{"formula": "WTiSi₂O₈", "sg": "Pmm2, no. 25", "case": "superlattice period 2 + 2", "xc": "PET-OMat-S (machine-learned potential)", "cell volume per atom [A^3/atom]": 10}